Calculated properties

monoclinic Ag2CdGeSe2Te2(310) surface (No. 5)
functional: r²SCAN+rVV10
surface energy: 0.4 J/m2

Ca2InTaO6 (R3), (11-20) surface
functional: DFT (r2SCAN)
surface energy: 1.4 J/m2

tetragonal Ir3PY(001) surface (No. 107)
functional: DFT (r2SCAN)
surface energy: 2.1 J/m2

tetragonal Au3RbSn4(102) surface (No. 123)
functional: DFT (r2SCAN)
remark: perhaps lowered by a distortion
surface energy: 0.4 J/m2

monoclinic Cr5S2Se6(100) surface (No. 12)
functional: DFT (r2SCAN)
surface energy: 0.6 J/m2

tetragonal As3CaCu4(102) surface (No. 123)
functional: DFT (r2SCAN)
surface energy: 0.4 J/m2

AgCd2AlS4 (Pmn21), (110) surface
functional: DFT (r2SCAN)
surface energy: 0.4 J/m2

monoclinic AcSe3Si(100) surface (No. 14)
functional: r²SCAN+D4
surface energy: 0.5 J/m2

tetragonal AgBe2GaS4(110) surface (No. 121)
functional: DFT (r2SCAN)
surface energy: 0.5 J/m2

orthorhombic SnTl3Zr12(100) surface (No. 47)
functional: DFT (r2SCAN)
surface energy: 1.6 J/m2

monoclinic ordered Sb2Te1.5Se1.5(40-1) surface (No. 8)
functional: r²SCAN+rVV10
surface energy: 0.3 J/m2

Ba3Ga3N5 (C2/c), (001) surface
functional: DFT (r2SCAN)
surface energy: 0.8 J/m2